Computed values

interstitial F at the Σ5 (310)[001] symmetric tilt grain boundary in rock-salt TiN, one solute atom per 0.57 nm²
functional: DFT-r2SCAN
remark: not checked against measurements
segregation energy at the most stable site, relative to an interstitial site in bulk TiN (negative = favourable): -5.39 eV